Crystal  Case  Theory  Remark  Relative weight of the specified vibration in the band [%]
(101)-oriented alpha-cristobalite SiO₂ with 4.9 Q3 Si-OH surface sites per nm²  band of the torsion of SeH bonded to Hf (one mode per cell) at the reacting site after the step O-HfCl3* + H2Se → O-HfCl2(SeH)* + HCl (earlier: HfCl4 binds at O-H and loses Cl as HCl), 1.6 nm² cell  r²SCAN+rVV10  the product may have lower forms; less sure, as it couples to atoms that were held  70